{"compound": "dissociation step *CNC → *CN + *C on the (0001) facet of Co", "method": "rev-vdW-DF2", "remark": "not checked against measurements", "reaction energy relative to isolated adsorbed species, without coadsorbate interactions [eV]": -0.65}